First-principles data

compound, space group, system, functional, remark, result
B2 ScPd, -, "In on the Pd site, 1 out of 16", r²SCAN, -, electronic density of states near the Fermi level (within about 0.4 eV) 0.641 states/eV per atom
PtPb2, "I4/mcm, tetragonal", -, AM05, -, mean atomic volume 24 Å³/atom
MnVP2O8F2, P-1, "neutral Mn-on-P antisite, 28-atom cell", HSE, -, computed largest spacing between adjacent energy levels near the Fermi level 2.182 eV; computed E_LUMO − E_HOMO 2.182 eV; total magnetic moment per cell 10 μB; largest atomic spin magnetic moment 3.500 μB
Pd2AgS3, "P-3m1, trigonal", "Te on the S site, 1 out of 18", r²SCAN, -, computed E_LUMO − E_HOMO 0.101 eV
La3Ni4In2, "C2/m, monoclinic", -, GGA-PBEsol, -, heat of formation -0.4 eV atom⁻¹
InAlBP3(11-20) surface, "P3m1, trigonal", 9.3 Å thick layer, r2SCAN+D4, -, computed Eg (direct) 1.002 eV
Mo2S3Te, "P2/m, monoclinic", "neutral interstitial H atom, 24-atom cell, chemical potentials of the pure elements", LDA, doubtful: it includes the strain energy of another functional's geometry, E_f 0.9 eV
Fe2CoNi4, "I4/mmm, tetragonal", "Ru on the Fe site, 25% Ru-doped", GGA-PBEsol, -, electronic density of states near the Fermi level (within about 0.4 eV) 1.377 states/eV per atom; spin polarization near EF -23.96 %; total magnetic moment per cell 13.22 μB; largest atomic spin magnetic moment 2.462 μB
Rh5Cu2, "Immm, orthorhombic", -, GGA-PBEsol, -, heat of formation 0.1 eV atom⁻¹
Sr2CaPd4Sb3, "P-4m2, tetragonal", "neutral Sb vacancy (5-fold site), 30-atom cell, chemical potentials of the pure elements", GGA-PBEsol, -, E_f 2.5 eV
Mg3Cd5Te8, "Pm, monoclinic", "As on the Te site (site 4 of 8), 1 out of 16", PET-OMat-S (machine-learned potential), -, substitution energy 1.2 eV
YCo2Ga2(100) surface, "I4/mmm, tetragonal", 4.0 Å thick layer, HSEsol, doubtful: it includes the strain energy of another functional's geometry, γ_surf 1.3 J m⁻²
Y5Ni2Te, "Fmmm, orthorhombic", "I on the Te site, 1 out of 4", GGA-PBEsol, -, electronic density of states near the Fermi level (within about 0.4 eV) 1.022 states/eV per atom
La6Al7(10-11) surface, "R-3m, rhombohedral", 9.9 Å thick layer, r²SCAN, -, electronic density of states near the Fermi level (within about 0.2 eV) 0.872 states/eV per atom
Zr7TiN8, "P4/mmm, tetragonal", "Hf on the Zr site (site 2 of 3), 1 out of 14", HSE, -, electronic density of states near the Fermi level (within about 0.4 eV) 0.280 states/eV per atom
Pt7Pd2, P-31m, "(0001) surface, 20.3 Å film", HISS, -, electronic density of states near the Fermi level (within about 0.2 eV) 1.121 states/eV per atom